Computed values

ZrCuGeSi (space group P4/nmm), (112) face; r²SCAN; work function φ: 4.46 eV
YCoSi2 (space group Cmcm), (131) face, no spin; r²SCAN; work function φ: 4.04 eV